First-principles data

crystal & space group & functional & ε′(633 nm) & imaginary dielectric function ε_2(633 nm) \\
\hline
tetragonal Mn3Al5 & I4/mmm & r2SCAN meta-GGA & 2.7 & 28 \\
TbPdAl & Pnma & r2SCAN meta-GGA & -2.9 & 18 \\
rhombohedral Ba2PdZn6Ga & R-3m & r2SCAN meta-GGA & -6.2 & 17 \\
cubic Laves phase HfW2 & - & r2SCAN meta-GGA & 10 & 35 \\